Computed values

At the HSE level, a calcium atom occupying an aluminum lattice site (CaAl) in monoclinic InAl$_{7}$N$_{8}$ (space group #8) (ordered compound, not a random alloy, Wyckoff site 2a, 4 × N at d$_{avg}$ = 1.91 Å) shows a distance from the Ca atom to its nearest neighbour, N (charge +1) of 2.20 Å and a displacement of the Ca atom from the lattice site (charge +1) of 0.10 Å.